DFT results

At the hybrid DFT (HSE06) level, calcium incorporated on the hafnium sublattice in monoclinic hafnium dioxide (P2_1/c, #14) (charge -1, spin 1/2, about C1 symmetry, nucleus: O with 2 Hf at 2.09 to 2.20 Å and 1 Ca at 2.28 Å, with the most spin) (remark: this charge is never the stable one) shows a smallest-magnitude principal value of the ¹⁷O hyperfine tensor of 81.4 MHz, a principal component of A(¹⁷O) with the second-largest magnitude of 82.4 MHz, a ¹⁷O HFC principal value A_ii (greatest in magnitude) of -290 MHz and a core-polarization contribution to the ¹⁷O isotropic hyperfine coupling constant of 105 MHz.